HfCp(NMe2)3 adsorbed on bare cubic TaN(100), distorted, undissociated, 0.65 molecules/nm² by r2SCAN+rVV10 (remark: this method missed its lab check; the thin slab distorts; the surface is metastable, as it has a lower form; a bond of the surface opens) => adsorption energy (negative if bound) -3.74 eV
aniline adsorbed on Ge(100)-(2×1), with one OH and one H on each dimer, and every OH on the same side of the row, undissociated, 0.78 molecules/nm² by ωB97M-V//r2SCAN+rVV10 (remark: not checked against measurements) => adsorption energy (negative if bound) -0.79 eV
SiCl4 adsorbed on GaAs(100)-(2×2), ending in As-S pairs, coverage 0.78 per nm², intact by RPBE-D3//r2SCAN+rVV10 (remark: not checked against measurements) => adsorption energy (negative if bound) -0.50 eV
butanal adsorbed on amorphous Al2O3 with 7.2 OH per nm², undissociated, 0.90 molecules/nm² by ωB97M-V//r2SCAN+rVV10 (remark: not checked against measurements; one small patch, and a learned potential made the glass; the surface is metastable, as it has a lower form) => adsorption energy (negative if bound) -1.22 eV
atomic F adsorbed on bare C54-TiSi2(001), 0.64 adsorbates per nm² by RPA@PBEsol//r2SCAN+rVV10 (remark: not checked against measurements; the thin slab distorts; the surface is metastable, as it has a lower form) => adsorption energy (negative if bound) -4.95 eV
Ti(NMe2)4 adsorbed on hydroxylated monoclinic ZrO2(-111), with 4.5 bridging OH per nm², undissociated, 0.75 molecules/nm² by rev-vdW-DF2//r2SCAN+rVV10 (remark: not checked against measurements; a bond of the surface opens) => adsorption energy (negative if bound) -1.26 eV
CF2 adsorbed on Si(111), with one H on each top Si atom, coverage 0.87 per nm², intact by HSE06-D3//r2SCAN+rVV10 (remark: not checked against measurements; at best metastable, as a reacted form is lower in r2SCAN+rVV10) => adsorption energy (negative if bound) -0.12 eV
EtSH adsorbed on TiN(111), with a full layer of O in the places of the next N, and H on one O in three, undissociated, 1.08 molecules/nm² by rev-vdW-DF2 (remark: not checked against measurements; an idealized termination) => adsorption energy (negative if bound) -0.64 eV
H<sub>2</sub>* on Si-precovered Ir(111), 16.5 Si nm⁻², 1.03 nm² of surface per periodic cell by rev-vdW-DF2 (remark: this method missed its lab check on clean surfaces; the surface itself rearranges; the layer has a lower arrangement that the search missed; the layer is metastable) => adsorption energy E<sub>ads</sub> (negative = bound) -0.11 eV, ΔΔE_ads vs. clean surface (positive = weaker binding) -0.07 eV
BF<sub>3</sub> on NH<sub>2</sub>/NH-covered amorphous Si<sub>3</sub>N<sub>4</sub> (4.3 and 4.3 per nm², respectively), undissociated, 0.86 molecules/nm² by HSE06-D3//r2SCAN+rVV10 (remark: not checked against measurements; one small patch, and a learned potential made the glass; the surface is metastable, as it has a lower form) => adsorption energy (negative if bound) -1.60 eV
adsorbed HBr on β-phase Mo<sub>2</sub>N(001) with a mixed Mo–N termination by rev-vdW-DF2 (remark: this method missed its lab check; some starts fell apart, so it may be short-lived) => adsorption energy E<sub>ads</sub> (negative = bound) -0.55 eV
MeNH2 adsorbed on bare CoSi2(111), ending in a Si-Co-Si trilayer, undissociated, 0.91 molecules/nm² by vdW-DF2 (remark: not checked against measurements) => adsorption energy (negative if bound) -0.80 eV
pyridine adsorbed on W(110), with half a layer of O in threefold hollows (2×1), coverage 0.88 per nm², intact by vdW-DF2 (remark: not checked against measurements) => adsorption energy (negative if bound) -0.90 eV
WF6 adsorbed on bare α-MoO3(010), coverage 0.77 per nm², intact by RPBE-D3//r2SCAN+rVV10 (remark: not checked against measurements) => adsorption energy (negative if bound) -0.29 eV
CF<sub>2</sub>(ads) on surface-fluorinated monoclinic-phase HfO<sub>2</sub>(-111) with 18.3 F per 100 Å², undissociated, 0.76 molecules/nm² by r2SCAN+rVV10 (remark: not checked against measurements; the surface is metastable, as it has a lower form) => adsorption energy (negative if bound) -1.03 eV
RuF4 adsorbed on Al-terminated RuAl(100) precovered with 4.7 I per nm², 1.07 nm² cell by r2SCAN+rVV10//rev-vdW-DF2 (remark: the same calculation in rev-vdW-DF2 missed its lab check on clean surfaces) => adsorption energy E<sub>ads</sub> (negative = bound) -7.14 eV, ΔΔE_ads vs. clean surface (positive = weaker binding) 1.35 eV
TiCl4 adsorbed on GaN(0001), with H on three in four of the top Ga atoms, undissociated, 0.95 molecules/nm² by ωB97M-V//r2SCAN+rVV10 (remark: not checked against measurements; the slab has an unscreened polarization field; a bond of the surface opens) => adsorption energy (negative if bound) -1.89 eV
CH<sub>3</sub>OH on CO-precovered Rh(111) (9.9 CO/nm²), 1.01 nm² of surface per periodic cell by RPBE//rev-vdW-DF2 (remark: the same calculation in rev-vdW-DF2 missed its lab check on clean surfaces) => adsorption energy E<sub>ads</sub> (negative = bound) 0.44 eV, ΔΔE_ads vs. clean surface (positive = weaker binding) 0.47 eV
SiH(NMe2)3 adsorbed on hydroxylated hexagonal La2O3(0001), with 10.0 OH per nm², undissociated, 0.83 molecules/nm² by rev-vdW-DF2//r2SCAN+rVV10 (remark: not checked against measurements; one of several forms of this termination; the surface is metastable, as it has a lower form) => adsorption energy (negative if bound) -0.68 eV
adsorbed B<sub>2</sub>H<sub>6</sub> on a fluorinated wz-ZnO (10-10) surface carrying 11.9 F atoms per nm², undissociated, 0.75 molecules/nm² by rev-vdW-DF2//r2SCAN+rVV10 (remark: not checked against measurements; the surface is metastable, as it has a lower form; at best metastable, as a reacted form is lower in r2SCAN+rVV10) => adsorption energy (negative if bound) -0.27 eV
SiMe3(NHSiMe3) adsorbed on bare Co(0001), undissociated, 0.68 molecules/nm² by r2SCAN+rVV10 (remark: this method missed its lab check; at best metastable, as a reacted form is lower in r2SCAN+rVV10) => adsorption energy (negative if bound) -0.80 eV
Ni(PF<sub>3</sub>)<sub>4</sub> adsorbed on δ-Ni<sub>2</sub>Si(100) (b < a < c setting) with Ni termination by RPBE//rev-vdW-DF2 (remark: the same calculation in rev-vdW-DF2 missed its lab check; some starts fell apart, so it may be short-lived) => adsorption energy E<sub>ads</sub> (negative = bound) 0.53 eV, E<sub>f</sub> (vs. Ni(s), HF(g), PH<sub>3</sub>(g), H<sub>2</sub>(g)) -4.98 eV
octafluorocyclobutane adsorbed on AlN(0001), with NH2 on three in four of the top Al atoms and NH3 on the rest, undissociated, 1.00 molecules/nm² by HSE06-D3//r2SCAN+rVV10 (remark: not checked against measurements; the slab has an unscreened polarization field) => adsorption energy (negative if bound) -0.25 eV
SiH<sub>2</sub> on an a-SiO<sub>2</sub> surface with an OH density of 4.1 nm⁻², undissociated, 0.69 molecules/nm² by RPBE-D3//r2SCAN+rVV10 (remark: the same calculation in r2SCAN+rVV10 missed its lab check; one small patch, and a learned potential made the glass; the surface is metastable, as it has a lower form; at best metastable, as a reacted form is lower in r2SCAN+rVV10) => adsorption energy (negative if bound) -1.07 eV